DFT results

Crystal, Case, Method, Remark, net Pt loading per cycle at T = 100 °C [atoms/nm²], net Si loading per cycle at T = 100 °C [atoms/nm²], net Pt loading per cycle at T = 200 °C [atoms/nm²], net Si loading per cycle at T = 200 °C [atoms/nm²]
"thermal ALD of PtSi on Si-terminated PtSi(011) (axes b < a < c) from Pt(acac)2, then SiHCl3, then H2", "doses: 10 Pa for 2 s then 100 Pa for 10 s then 100 Pa for 10 s, with 5 s purges, acac: acetylacetonate", a mean-field microkinetic model on r2SCAN+rVV10//rev-vdW-DF2 (worse than guessing on published processes), "this model missed its lab check; the model has no sink for the precursor's carbon, so any that stays limits growth; saturation is unsure, as dense layers rebuild the surface; no growth of PtSi, with solid SiO2 favoured; that may be false, as this functional puts deposition too far uphill", 0.00, 0.00, 0.00, 0.00